The point defect Zn<sub>Ge</sub> in orthorhombic ZnGeN<sub>2</sub> (in equilibrium with the phases into which the crystal would decompose) was studied in r2SCAN with HSE06 band edges, where its formation energy (E<sub>F</sub> = E<sub>g</sub>/2) equals 3.22 eV.

The point defect V<sub>Ba</sub> in Ti<sub>5</sub>BaO<sub>11</sub> (P2<sub>1</sub>/c) (in the growth that favours it most) was studied in r2SCAN with HSE06 band edges (remark: further charges may be stable), where its formation energy (E<sub>F</sub> = E<sub>g</sub>/2) equals 2.35 eV.